First-principles data

Q: What does r²SCAN give for the (01-12) facet of Mn-Co-Ga compound MnCo5Ga4 (space group R-3m)?
A: The γ_surf is 2.29 J/m2.

Task: estimate the r²SCAN result for the Al2GeSe(2 1 1) surface (space group I-42d).
Answer: γ_surf 0.80 J/m2

Q: What does r²SCAN+U give for the (1 0 3) facet of cobalt manganese oxide (CoMn2O4) (space group I41/amd) (remark: may be polar)?
A: The γ_surf is 1.25 J/m2.

Task: estimate the r²SCAN result for the (0 0 1) facet of silver bismuth oxide (Ag4Bi2O5) (space group Pnna).
Answer: γ_surf 0.41 J/m2

Q: What does GGA-PBEsol give for the (1 1 4) facet of Mg-Pd-Ag compound MgPd2Ag (space group I4/mmm)?
A: The γ_surf is 1.35 J/m2.

Q: What does r²SCAN give for the (1 0 1) facet of barium bismuth fluoride (Ba2BiF2) (space group I4/mmm)?
A: The γ_surf is 0.36 J/m2.

Task: estimate the r²SCAN+U+rVV10 result for the (021) surface of Fe2WO6 (space group Pbcn).
Answer: γ_surf 1.34 J/m2

Task: estimate the r²SCAN result for the (0 1 0) facet of strontium gallium oxide (SrGa2O4) (space group Ama2).
Answer: γ_surf 1.21 J/m2

Q: What does r²SCAN give for the (0 0 1) facet of Nb-Pd-In compound NbPd6In (space group P4/mmm)?
A: The γ_surf is 1.48 J/m2.

Task: estimate the r²SCAN result for the V20RuSi4C7(0 1 0) surface (space group Cmm2).
Answer: γ_surf 2.71 J/m2

Task: estimate the r²SCAN+rVV10 result for the (001) surface of Ca4In2O (space group I41/amd).
Answer: γ_surf 0.82 J/m2

Task: estimate the r²SCAN result for the (101) surface of SrLa2Sc2O7 (space group I4/mmm).
Answer: γ_surf 0.97 J/m2

Task: estimate the r²SCAN result for the (1 1 1) facet of Zr-Pt-Ga compound Zr4PtGa (space group P4/mcc).
Answer: γ_surf 1.89 J/m2

Task: estimate the r²SCAN result for the ordered GaAs0.25P0.75(3 3 1) surface (space group P-43m) (remark: may be polar).
Answer: γ_surf 1.08 J/m2

Task: estimate the r²SCAN result for the (3 1 -2) facet of Nd-Rh-In compound Nd2Rh4In3 (space group C2/m).
Answer: γ_surf 1.04 J/m2

Task: estimate the r²SCAN result for the Ba8Sr7Bi8MgIn8O48(2 -1 0) surface (space group P1) (remark: may be polar).
Answer: γ_surf 1.14 J/m2

Q: What does r²SCAN+rVV10 give for the (1 1 1) facet of lanthanum tin sulfide (La12Sn5S28) (space group P1)?
A: The γ_surf is 0.71 J/m2.

Experimentally, the (111) surface of Ge (Fd-3m) has a surface energy of 1.06 J/m² ((111) face).
Task: estimate the r²SCAN+rVV10 result for the diamond-cubic Ge(1 1 1) surface.
Answer: γ_surf 1.49 J/m2

Task: estimate the r²SCAN+rVV10 result for the (14-50) surface of CsUF6 (space group R-3).
Answer: γ_surf 0.22 J/m2

Task: estimate the r²SCAN result for the (1 1 1) facet of manganese titanium oxide (Mn2Ti3O8) (space group C2/m).
Answer: γ_surf 0.93 J/m2

Q: What does r²SCAN give for the Lu8Y7FeO16(O2)8(2 0 -1) surface (space group Cm)?
A: The γ_surf is 1.08 J/m2.

Task: estimate the r²SCAN result for the (310) surface of Zr4TiSiSb2 (space group I4/mcm).
Answer: γ_surf 1.64 J/m2

Q: What does r²SCAN+rVV10 give for the (3-1-21) surface of TiNb3O6 (space group R-3)?
A: The γ_surf is 1.35 J/m2.

Q: What does r²SCAN give for the (100) surface of Bi6FeNb3O18 (space group P1)?
A: The γ_surf is 0.86 J/m2.

Task: estimate the r²SCAN result for the (1 0 1) facet of Ti-Ta-W compound TiTa6W5 (space group Immm).
Answer: γ_surf 3.14 J/m2

Q: What does r²SCAN give for the (1 0 5) facet of Ta-Ru compound Ta2Ru (space group I4/mmm)?
A: The γ_surf is 2.69 J/m2.

Q: What does r²SCAN give for the Ca15MgGe16N32(1 1 0) surface (space group I-4)?
A: The γ_surf is 1.45 J/m2.

Task: estimate the r²SCAN result for the Al10Ge2O19(0 2 1) surface (space group Cmc21) (remark: may be polar).
Answer: γ_surf 1.46 J/m2

Task: estimate the r²SCAN+rVV10 result for the (0 1 0) facet of rubidium cadmium bromide (RbCdBr3) (space group Pnma).
Answer: γ_surf 0.31 J/m2

Task: estimate the r²SCAN+rVV10 result for the (1 1 0) facet of silver zinc indium selenide (AgZnInSe3) (space group I-42d).
Answer: γ_surf 0.47 J/m2

Task: estimate the r²SCAN+rVV10 result for the Nd2NI3(0 0 1) surface (space group C2/m).
Answer: γ_surf 0.19 J/m2

Q: What does r²SCAN+D4 give for the (1 0 0) facet of zirconium selenide (ZrSe3) (space group P21/m)?
A: The γ_surf is 0.33 J/m2.